the reaction IrCp(CO)2* → Ir(cyclo[CCHCHCHCH])(CO)2* + H* on Ir(111) precovered with 1.2 (Cp) per nm² (cell cross-section 1.61 nm^2) was studied in optB88-vdW//rev-vdW-DF2 (remark: the same calculation in rev-vdW-DF2 missed its lab check on clean surfaces' barriers; an adsorbate's ring lies on the surface, and has nearly left its metal), where its forward barrier E_a,fwd, referenced to the adsorbed reactant equals 0.85 eV.
the reaction Rh(C2H4)2(Cp)* → Rh(C2H4)(Cp)* + C2H4* on Rh(111) precovered with 5.1 O per nm² (cell cross-section 1.57 nm^2) was studied in r2SCAN+rVV10//rev-vdW-DF2 (remark: the same calculation in rev-vdW-DF2 missed its lab check on clean surfaces' barriers; only an estimate, as no saddle converged; the slab's lower magnetic state isn't used), where its forward barrier E_a,fwd, referenced to the adsorbed reactant equals 1.43 eV and its transition-state energy relative to that on the clean surface, both referenced to the gas phase equals 0.03 eV.